Calculated properties

formula  case  method  remark  ¹⁷O QCC (C_Q) [MHz]
non-crystalline InGaZnO4 formed by cooling at 270 kelvin per picosecond  O atom (bonded to 1 In and 3 Zn at 1.88 to 2.16 Å), pristine structure from quench run 4  r2SCAN with semicore states  such values missed their lab check; a learned potential made the glass  2.39